Calculated properties

1. WGeSi [I4mm, no. 107], (1 1 0) facet, thickness t = 6.9 Å: PBE work function 4.33 eV
2. Ti2Ag intermetallic [I4/mmm, no. 139], (1 1 0) facet, thickness t = 16.1 Å: r2SCAN work function 3.81 eV
3. Sn2Si3CGe4 [Cm, no. 8], (0 1 0) facet, thickness t = 7.8 Å: PW91 work function 4.46 eV
4. yttrium scandium nitride (YScN2), slab model of the (100) surface, ~8 Å thick ({110} of the parent cubic lattice), outermost Y replaced by In: PBE work function 4.44 eV